Simulation summary

| compound | case | functional | remark | total energy difference with respect to the wurtzite phase [meV per formula unit] |
|---|---|---|---|---|
| rock salt AlN with Be on 12.5% of the cation sites and Si on 12.5% of the cation sites | stress-free, one quasi-random Al36Be6Si6N48 cell | GGA-PBEsol | the same calculation in r2SCAN+rVV10 missed its lab check | 306.6 |
| layered hexagonal AlN alloyed with In (50% of the cation sublattice), flat layers imposed | fully relaxed, single Al24In24N48 SQS | r2SCAN+rVV10 | not checked against measurements | 335.6 |
| halite-structured Al0.67Sc0.33N with a cation-site Mg occupancy of 6.25% and compensating nitrogen vacancies making up 2.08% of the N sublattice | fully relaxed, single Al29Sc16Mg3N47 SQS | LDA | the same calculation in r2SCAN+rVV10 missed its lab check | -33.0 |
| (Zn, Nb)-codoped GaN in the rocksalt structure (25% and 12.5% of cation sites, respectively) | fully relaxed, single Ga30Zn12Nb6N48 SQS | GGA-PBEsol | the same calculation in r2SCAN+rVV10 missed its lab check | 559.7 |
| rock salt-type GaN:Er (50% of cations) | fully relaxed, single Ga24Er24N48 SQS | HSE06 on r2SCAN+rVV10 geometries | the same calculation in r2SCAN+rVV10 missed its lab check | 287.6 |
| zinc blende AlN doped with 16.7% La on the cation sites | fully relaxed, single Al40La8N48 SQS | LDA | not checked against measurements | 135.4 |
| rock salt-type AlN:In (8.33% of cations) | fully relaxed, single Al44In4N48 SQS | LDA | the same calculation in r2SCAN+rVV10 missed its lab check | 301.0 |
| zincblende AlN with 4.17% of the cations replaced by Be and 4.17% of the anions by O | fully relaxed, single Al46Be2N46O2 SQS | r²SCAN | not checked against measurements | 48.5 |
| zinc blende GaN with Ca on 8.33% of the cation sites and Hf on 8.33% of the cation sites | stress-free, one quasi-random Ga40Ca4Hf4N48 cell | HSE06 on r2SCAN+rVV10 geometries | not checked against measurements | 35.4 |
| Mg/Nb co-substituted GaN in the layered hexagonal phase, kept flat, with cation-site fractions of 4.17% and 2.08%, respectively | fully relaxed, single Ga45Mg2NbN48 SQS | LDA | not checked against measurements | 425.3 |
| zinc blende AlN with Mg on 25% of the cation sites and Si on 25% of the cation sites | stress-free, one quasi-random Al24Mg12Si12N48 cell | LDA | not checked against measurements | 48.7 |
| sphalerite-structure GaN:(Mg,Zr) with 25 at.% Mg and 25 at.% Zr relative to all cations | fully relaxed, single Ga24Mg12Zr12N48 SQS | LDA | not checked against measurements | 62.7 |